DFT results

Ga2IrLuRu (I-4m2, No. 119)
functional: r2SCAN
c-axis resistivity–mean free path product: 55.69 10⁻¹⁶ Ω m²

AlB2-type B2Mg
functional: AM05
c-axis resistivity–mean free path product: 10.50 10⁻¹⁶ Ω m²

AuCu2Zn3 (P4/mmm, No. 123)
functional: PBEsol
c-axis resistivity–mean free path product: 9.279 10⁻¹⁶ Ω m²

Cu3Hf2Sc (P4/mmm, No. 123), in the unit cell of ScHf2Rh3
functional: PBEsol
c-axis resistivity–mean free path product: 12.08 10⁻¹⁶ Ω m²

SiSrY (P4/nmm, No. 129)
functional: r2SCAN
c-axis resistivity–mean free path product: 21.91 10⁻¹⁶ Ω m²

Mg2ScCu (P4mm)
functional: r2SCAN
c-axis resistivity–mean free path product: 11.72 10⁻¹⁶ Ω m²

Al3IrTi (P3m1, No. 156)
functional: r2SCAN
c-axis resistivity–mean free path product: 11.38 10⁻¹⁶ Ω m²

GaGeTaZn (I-4m2, No. 119)
functional: r2SCAN
c-axis resistivity–mean free path product: 24.45 10⁻¹⁶ Ω m²